When B incorporated on the Zn sublattice in BeZnS₂ (I-42d, #122) (sublattice concentration 1/8) is calculated with r²SCAN, the substitution energy E_sub is 4.05 eV.